DFT results

DFT-PBE gives wurtzite MnO (moments aligned ferromagnetically) (remark: doubtful: it includes the strain energy of another functional's geometry) a formation energy from the elements of -1.4 eV atom⁻¹. In experiments on MnO (manganosite, Fm-3m), the formation enthalpy is -92 kcal/mol (298 K).